Ga substituting for Cd in Cd2ZnTe3 (Cm) (1 in 10) was studied in r²SCAN, where its cell length a equals 7.846 angstrom, its lattice parameter b equals 13.62 angstrom, its length of lattice vector c equals 4.502 angstrom, its average distance from the dopant site to its 4 nearest neighbors equals 2.795 angstrom and its ΔV$_{atom}$/V$_{atom}$ equals 0.000 %.
A substitutional As impurity at the S site (site 1 of 2) in Ge6 S2 Se1 Te3 (#1) (1 in 4) was studied in GGA-PBEsol, where its cell length a equals 3.975 angstrom, its lattice parameter b equals 6.822 angstrom, its length of lattice vector c equals 10.88 angstrom, its average distance from the dopant site to its 3 nearest neighbors equals 2.604 angstrom and its ΔV$_{atom}$/V$_{atom}$ equals -0.461 %.
Within GGA-PBE, Ge2 Si4 Ta3 (#21) is found to have a cell length a of 4.865 angstrom, a lattice parameter b of 8.462 angstrom, a length of lattice vector c of 6.664 angstrom, a crystallographic density D$_x$ of 9.691 g/cc, a mean NN distance of 2.586 angstrom and an average distance between Ta and its 10 nearest neighbours of 2.747 angstrom.
A substitutional Sb impurity at the Sn site in alpha-stannous oxide (under +0.5% of biaxial strain in the (001) plane, 6.25% Sb) was studied in PBE+D3(BJ), where its cell length a equals 3.857 angstrom, its length of lattice vector c equals 4.640 angstrom, its average distance from the dopant site to its 4 nearest neighbors equals 2.136 angstrom and its ΔV$_{atom}$/V$_{atom}$ equals -1.716 %.